Computed values

adsorbed layer of molybdenum atoms on the Si termination of hexagonal-phase MoSi₂(101̄1), in-plane cell area 1.07 nm² by optB88-vdW//rev-vdW-DF2 (remark: not checked against measurements) -> average formation energy per adsorbate at a coverage of 0.9 nm⁻², relative to bulk Mo 1.04 eV
SiH adlayer on the Ir(111) surface, in-plane cell area 1.03 nm² by r2SCAN+rVV10//rev-vdW-DF2 -> average formation energy per adsorbate with respect to SiH₄ and H₂ gases, 12.6 adsorbates/nm² -1.53 eV, average formation energy per adsorbate with respect to SiH₄ and H₂ gases, 15.5 adsorbates/nm² -0.97 eV
an adlayer of TiCp on Si-terminated C54-TiSi2(111), 1.36 nm² cell by optB88-vdW//rev-vdW-DF2 (remark: not checked against measurements) -> average formation energy per adsorbed species at 0.7 per square nanometre, referred to solid titanium and the gases CH₄ and H₂ 3.07 eV, average formation energy per adsorbed species at 1.5 per square nanometre, referred to solid titanium and the gases CH₄ and H₂ 3.05 eV, average formation energy per adsorbed species at 2.2 per square nanometre, referred to solid titanium and the gases CH₄ and H₂ 3.12 eV, average formation energy per adsorbed species at 2.9 per square nanometre, referred to solid titanium and the gases CH₄ and H₂ 3.14 eV, average formation energy per adsorbed species at 4.4 per square nanometre, referred to solid titanium and the gases CH₄ and H₂ 4.07 eV
an adlayer of atomic Cl on Si-terminated TaSi2(10-12), 1.53 nm² cell by optB88-vdW//rev-vdW-DF2 (remark: not checked against measurements; the surface itself rearranges) -> average formation energy per adsorbate with respect to Cl₂ gas, 7.9 adsorbates/nm² -2.01 eV, average formation energy per adsorbate with respect to Cl₂ gas, 11.1 adsorbates/nm² -1.80 eV
atomic aluminum adsorbed as a layer on Mo(111), in-plane cell area 1.2 nm² by r2SCAN+rVV10//rev-vdW-DF2 (remark: not checked against measurements; at best metastable in rev-vdW-DF2) -> average formation energy per adsorbate at a coverage of 17.5 nm⁻², relative to bulk Al -0.80 eV
layer of adsorbed acetylacetonate ligands on the Al/Sc-terminated Al₃Sc(111) surface, 1.16 nm² cell, acac: acetylacetonate by rev-vdW-DF2 (remark: not checked against measurements; at best metastable in rev-vdW-DF2; a forced packing, past saturation) -> average formation energy per adsorbate at a coverage of 5.2 nm⁻², relative to gas-phase CH₄, H₂O and H₂ 4.70 eV
atomic oxygen adsorbed as a layer on Co(0001), in-plane cell area 0.85 nm² by RPBE//rev-vdW-DF2 (remark: not checked against measurements) -> average formation energy per adsorbate with respect to O₂ gas, 15.3 adsorbates/nm² -1.41 eV, average formation energy per adsorbate with respect to O₂ gas, 16.5 adsorbates/nm² -1.33 eV, average formation energy per adsorbate with respect to O₂ gas, 18.8 adsorbates/nm² -1.16 eV
an adlayer of atomic Si on Rh(111), 1.01 nm² cell by RPBE//rev-vdW-DF2 -> average formation energy per adsorbate with respect to SiH₄ and H₂ gases, 13.9 adsorbates/nm² -0.72 eV, average formation energy per adsorbate with respect to SiH₄ and H₂ gases, 15.9 adsorbates/nm² -0.62 eV
F adlayer on the Si-terminated NbSi₂(101̄2) surface, in-plane cell area 1.53 nm² by optB88-vdW//rev-vdW-DF2 (remark: not checked against measurements; the surface itself rearranges; lies above a mixture of thinner and denser layers in rev-vdW-DF2) -> average formation energy per adsorbate with respect to F₂ gas, 5.9 adsorbates/nm² -4.04 eV
NH/ZrSi₂(021) adlayer (Si-terminated substrate, axes c < a < b), in-plane cell area 0.92 nm² by r2SCAN+rVV10//rev-vdW-DF2 (remark: not checked against measurements; the surface itself rearranges) -> average formation energy per adsorbate with respect to NH₃ and H₂ gases, 8.7 adsorbates/nm² -0.63 eV, average formation energy per adsorbate with respect to NH₃ and H₂ gases, 10.9 adsorbates/nm² -0.59 eV, average formation energy per adsorbate with respect to NH₃ and H₂ gases, 13.1 adsorbates/nm² -0.51 eV
adlayer of MeCp on Sc/Si-terminated ScSi(010) (axes c < a < b), in-plane cell area 1.16 nm² by r2SCAN+rVV10//rev-vdW-DF2 (remark: not checked against measurements) -> average formation energy per adsorbate with respect to CH₄ and H₂ gases, 0.9 adsorbates/nm² 5.01 eV, average formation energy per adsorbate with respect to CH₄ and H₂ gases, 1.7 adsorbates/nm² 4.97 eV, average formation energy per adsorbate with respect to CH₄ and H₂ gases, 2.6 adsorbates/nm² 5.24 eV, average formation energy per adsorbate with respect to CH₄ and H₂ gases, 3.4 adsorbates/nm² 5.58 eV, average formation energy per adsorbate with respect to CH₄ and H₂ gases, 4.3 adsorbates/nm² 6.03 eV
adlayer of Me-amd on Ni/Si-terminated NiSi(111), 1.54 nm² cell, Me-amd: N,N'-dimethylacetamidinate by r2SCAN+rVV10//rev-vdW-DF2 (remark: not checked against measurements; the surface itself rearranges; a forced packing, past saturation) -> average formation energy per adsorbate at a coverage of 5.2 nm⁻², relative to gas-phase CH₄, NH₃ and H₂ 5.11 eV
atomic N adlayer on Al/Co-terminated CoAl(110), in-plane cell area 0.91 nm² by RPBE//rev-vdW-DF2 (remark: not checked against measurements; the surface itself rearranges) -> average formation energy per adsorbate with respect to N₂ gas, 11.0 adsorbates/nm² 0.25 eV, average formation energy per adsorbate with respect to N₂ gas, 13.2 adsorbates/nm² 0.39 eV
an adlayer of C2H5 on Al-terminated Al3Ta(110), 1.4 nm² cell by optB88-vdW//rev-vdW-DF2 (remark: not checked against measurements) -> average formation energy per adsorbate with respect to CH₄ and H₂ gases, 0.7 adsorbates/nm² 0.93 eV, average formation energy per adsorbate with respect to CH₄ and H₂ gases, 2.2 adsorbates/nm² 0.95 eV, average formation energy per adsorbate with respect to CH₄ and H₂ gases, 2.9 adsorbates/nm² 0.95 eV, average formation energy per adsorbate with respect to CH₄ and H₂ gases, 4.3 adsorbates/nm² 0.97 eV, average formation energy per adsorbate with respect to CH₄ and H₂ gases, 5.0 adsorbates/nm² 1.02 eV, average formation energy per adsorbate with respect to CH₄ and H₂ gases, 5.7 adsorbates/nm² 1.10 eV
N adlayer on the Si-terminated CoSi₂(111) surface, in-plane cell area 1.12 nm² by r2SCAN+rVV10//rev-vdW-DF2 (remark: not checked against measurements; the surface itself rearranges; lies above a mixture of thinner and denser layers in rev-vdW-DF2; may be too high, as it was run without spin; may be far too high, as forms that rebuild the surface were set aside) -> average formation energy per adsorbate with respect to N₂ gas, 8.1 adsorbates/nm² -0.08 eV
overlayer of OH on Si-terminated MnP-type RhSi(011) (axes b < a < c), in-plane cell area 1.58 nm² by RPBE//rev-vdW-DF2 (remark: not checked against measurements; the surface itself rearranges; lies above a mixture of thinner and denser layers in rev-vdW-DF2) -> average formation energy per adsorbate with respect to H₂O and H₂ gases, 6.3 adsorbates/nm² -0.68 eV, average formation energy per adsorbate with respect to H₂O and H₂ gases, 7.6 adsorbates/nm² -0.54 eV, average formation energy per adsorbate with respect to H₂O and H₂ gases, 10.1 adsorbates/nm² -0.31 eV, average formation energy per adsorbate with respect to H₂O and H₂ gases, 12.6 adsorbates/nm² -0.18 eV
atomic carbon adsorbed as a layer on Al-terminated θ-CuAl₂(001), in-plane cell area 1.46 nm² by optB88-vdW//rev-vdW-DF2 (remark: not checked against measurements) -> average formation energy per adsorbate with respect to CH₄ and H₂ gases, 0.7 adsorbates/nm² 1.83 eV
an adlayer of Me-amd on Co/Si-terminated CoSi(100), 1.17 nm² cell, Me-amd: N,N'-dimethylacetamidinate by r2SCAN+rVV10//rev-vdW-DF2 (remark: not checked against measurements; at best metastable in rev-vdW-DF2; a forced packing, past saturation; the slab's lower magnetic state isn't used) -> average formation energy per adsorbate at a coverage of 5.1 nm⁻², relative to gas-phase CH₄, NH₃ and H₂ 5.02 eV
Si-terminated Mo₅Si₃(110) with an adlayer of CHC, in-plane cell area 1.01 nm² by RPBE//rev-vdW-DF2 (remark: not checked against measurements; the surface itself rearranges) -> average formation energy per adsorbate with respect to CH₄ and H₂ gases, 7.0 adsorbates/nm² 4.04 eV, average formation energy per adsorbate with respect to CH₄ and H₂ gases, 8.0 adsorbates/nm² 4.11 eV, average formation energy per adsorbate with respect to CH₄ and H₂ gases, 9.0 adsorbates/nm² 4.19 eV, average formation energy per adsorbate with respect to CH₄ and H₂ gases, 9.9 adsorbates/nm² 4.30 eV, average formation energy per adsorbate with respect to CH₄ and H₂ gases, 11.9 adsorbates/nm² 4.55 eV
layer of adsorbed C5H5 on the Hf/N-terminated HfN(100) slab, in-plane cell area 1.03 nm² by rev-vdW-DF2 (remark: not checked against measurements) -> average formation energy per adsorbate with respect to CH₄ and H₂ gases, 1.0 adsorbates/nm² 4.03 eV, average formation energy per adsorbate with respect to CH₄ and H₂ gases, 1.9 adsorbates/nm² 3.99 eV
SiH₃ adlayer on the Ni-terminated δ-Ni₂Si(100) surface (lattice parameters b < a < c), in-plane cell area 1.05 nm² by rev-vdW-DF2 (remark: not checked against measurements) -> average formation energy per adsorbate with respect to SiH₄ and H₂ gases, 7.6 adsorbates/nm² -0.79 eV
O adlayer on the Al-terminated Al₃Ti(110) surface, in-plane cell area 1.4 nm² by RPBE//rev-vdW-DF2 (remark: not checked against measurements; the surface itself rearranges) -> average formation energy per adsorbate with respect to O₂ gas, 19.3 adsorbates/nm² -3.86 eV
atomic oxygen adsorbed as a layer on Ru(101̄1), in-plane cell area 0.93 nm² by optB88-vdW//rev-vdW-DF2 (remark: the surface itself rearranges; a forced packing, past saturation) -> average formation energy per adsorbate with respect to O₂ gas, 16.2 adsorbates/nm² -2.01 eV
P adlayer on the Al-terminated RuAl(100) surface, in-plane cell area 1.07 nm² by rev-vdW-DF2 (remark: not checked against measurements) -> average formation energy per adsorbate with respect to PH₃ and H₂ gases, 16.7 adsorbates/nm² -0.36 eV, average formation energy per adsorbate with respect to PH₃ and H₂ gases, 22.3 adsorbates/nm² 0.03 eV
silicon adlayer on silicon-terminated NiSi₂(111), in-plane cell area 1.15 nm² by r2SCAN+rVV10//rev-vdW-DF2 (remark: not checked against measurements; lies above a mixture of thinner and denser layers in rev-vdW-DF2) -> average formation energy per adsorbate with respect to SiH₄ and H₂ gases, 5.2 adsorbates/nm² 0.05 eV, average formation energy per adsorbate with respect to SiH₄ and H₂ gases, 10.4 adsorbates/nm² -0.02 eV, average formation energy per adsorbate with respect to SiH₄ and H₂ gases, 13.0 adsorbates/nm² 0.00 eV
CHC adlayer on the Ni(111) surface, in-plane cell area 0.85 nm² by RPBE//rev-vdW-DF2 (remark: not checked against measurements; the surface itself rearranges) -> average formation energy per adsorbate with respect to CH₄ and H₂ gases, 8.3 adsorbates/nm² 3.91 eV, average formation energy per adsorbate with respect to CH₄ and H₂ gases, 9.4 adsorbates/nm² 4.31 eV
NH₂ adsorbed on IrSi(011) with Si termination (axes b < a < c), in-plane cell area 1.57 nm² by RPBE//rev-vdW-DF2 (remark: not checked against measurements; the surface itself rearranges) -> average formation energy per adsorbate with respect to NH₃ and H₂ gases, 7.6 adsorbates/nm² -0.19 eV, average formation energy per adsorbate with respect to NH₃ and H₂ gases, 10.2 adsorbates/nm² 0.05 eV, average formation energy per adsorbate with respect to NH₃ and H₂ gases, 12.7 adsorbates/nm² 0.25 eV, average formation energy per adsorbate with respect to NH₃ and H₂ gases, 13.3 adsorbates/nm² 0.32 eV
C adatoms on the Al-terminated (110) surface of γ-TiAl, in-plane cell area 1.37 nm² by rev-vdW-DF2 (remark: not checked against measurements; a forced packing, past saturation) -> average formation energy per adsorbate with respect to CH₄ and H₂ gases, 12.4 adsorbates/nm² 2.02 eV
HfSi(210) slab (bulk axes b < c < a) with a layer of H adatoms on its Si-terminated surface, in-plane cell area 1.07 nm² by rev-vdW-DF2 (remark: not checked against measurements; the surface itself rearranges; at best metastable in rev-vdW-DF2) -> average formation energy per adsorbate with respect to H₂ gas, 23.4 adsorbates/nm² -0.03 eV
NH adlayer on the W(110) surface, in-plane cell area 1.14 nm² by optB88-vdW//rev-vdW-DF2 (remark: the surface itself rearranges; a forced packing, past saturation) -> average formation energy per adsorbate with respect to NH₃ and H₂ gases, 14.9 adsorbates/nm² -1.05 eV, average formation energy per adsorbate with respect to NH₃ and H₂ gases, 15.8 adsorbates/nm² -0.85 eV